Simulation summary

HSE06 with spin-orbit coupling where it matters, at 300 K gives byströmite (magnesium antimonate) a density-of-states mass of the electrons in HSE06 of 0.31 mₑ.
HSE06 with spin-orbit coupling where it matters, at 300 K predicts that orthorhombic perovskite strontium hafnate in #62 has a density-of-states mass of the electrons in HSE06 of 0.77 mₑ.
HSE06 with spin-orbit coupling where it matters, at 300 K gives Ti2SrO5 in #62 a density-of-states mass of the electrons in HSE06 of 2.34 mₑ.
HSE06 with spin-orbit coupling where it matters, at 300 K predicts that bismuth orthoborate in #14 has a density-of-states mass of the electrons in HSE06 of 6.62 mₑ.
HSE gives epsilon-silver vanadium oxide in #12 a density-of-states mass of the electrons in HSE06 of 3.87 mₑ, a complexity factor of the electrons in HSE06 of 3.4, an electron mass in HSE06, in the lightest direction of 0.67 mₑ, a least vertical distance from the electrons' band to the next, near its edge, in HSE06 of 1.14 eV, an assured complexity factor of the electrons in HSE06 of 3.4 and an assured density-of-states mass of the electrons in HSE06 of 3.87 mₑ.
HSE06 with spin-orbit coupling where it matters, at 300 K gives V3GaO9 in #15 a density-of-states mass of the electrons in HSE06 of 5.28 mₑ.
HSE06 with spin-orbit coupling where it matters, at 300 K gives MgCdO2 in R-3m a density-of-states mass of the electrons in HSE06 of 0.26 mₑ.
HSE06 with spin-orbit coupling where it matters, at 300 K predicts that ScGaN2 in Pna21 has a density-of-states mass of the electrons in HSE06 of 2.28 mₑ.
HSE06 with spin-orbit coupling where it matters, at 300 K gives GaAlN2 in P3m1 a density-of-states mass of the electrons in HSE06 of 0.26 mₑ.
HSE06 with spin-orbit coupling where it matters, at 300 K gives α-strontium metasilicate a density-of-states mass of the electrons in HSE06 of 0.46 mₑ.
HSE06 with spin-orbit coupling where it matters, at 300 K gives wurtsalt ZrZnN2 in #156 (carriers: electrons) a density-of-states mass of the electrons in HSE06 of 6.60 mₑ.
HSE06 with spin-orbit coupling where it matters, at 300 K gives CaSr2TeO6 in #14 a density-of-states mass of the electrons in HSE06 of 0.48 mₑ.
HSE06 with spin-orbit coupling where it matters, at 300 K gives CaGa4O7 in C2/c a density-of-states mass of the electrons in HSE06 of 0.38 mₑ.
HSE06 with spin-orbit coupling where it matters, at 300 K gives MoIn2O6 in #136 a density-of-states mass of the electrons in HSE06 of 0.71 mₑ.
HSE06 with spin-orbit coupling where it matters, at 300 K gives Nb16CdCa7O32 in #8 (carriers: electrons) a density-of-states mass of the electrons in HSE06 of 3.46 mₑ.
HSE06 with spin-orbit coupling where it matters, at 300 K gives PZO in #38 a density-of-states mass of the electrons in HSE06 of 0.67 mₑ.